CrIr₃ (space group #194) was studied in DFT-r2SCAN, where its ρ equals 19.08 g/cm3, its energy above the convex hull of competing phases equals 42 meV per atom, its cohesive energy (E_coh) equals 6.40 eV atom⁻¹ and its total density of states (TDOS) at EF equals 0.66 per eV per atom.

HfSiAs (space group P4/nmm) was studied in DFT-r2SCAN, where its ρ equals 8.82 g/cm3, its cohesive energy (E_coh) equals 5.38 eV atom⁻¹ and its total density of states (TDOS) at EF equals 0.302 per eV per atom.